Calculated properties

With r²SCAN, we obtain for the (210) surface of cubic SrVO3 in Pm-3m a surface energy of 1.21 J/m².

Calculations on the CaMgNbO6Sm(1 1 1) surface in Pc, No. 7 with r²SCAN yield a surface energy of 1.44 J/m².

Calculations on the (131) surface of V2Mn3Al in Cmmm with r²SCAN yield a surface energy of 2.03 J/m².

With r2SCAN+rVV10, we obtain for the FeGe2Mn3(1 0 1) surface in Amm2, No. 38 a surface energy of 1.43 J/m².

With r²SCAN, we obtain for the HgTe4Zn3(1 1 0) surface in Pmn21, No. 31 a surface energy of 0.22 J/m².

Calculations on the (100) surface of Y3U2Ru4 in C2/m with r²SCAN yield a surface energy of 1.34 J/m².

With r²SCAN, we obtain for the S2Sc5Si2(1 0 0) surface in Cmce, No. 64 a surface energy of 0.61 J/m².

With r²SCAN, we obtain for the NNd3Se3(1 0 1) surface in Pnma, No. 62 a surface energy of 0.50 J/m².

Calculations on the CuInMg2Se4(1 1 0) surface in Pmn21, No. 31 with r²SCAN yield a surface energy of 0.39 J/m².

With r²SCAN, we obtain for the Ag2Si2Sr(1 1 0) surface in I4/mmm, No. 139 a surface energy of 1.01 J/m².

Calculations on the BaN4Sr2U(1 1 1) surface in Fmm2, No. 42 with r²SCAN yield a surface energy of 0.74 J/m².

With r²SCAN, we obtain for the (100) surface of RhPdSn in Pnma (remark: perhaps lowered by a distortion) a surface energy of 1.32 J/m².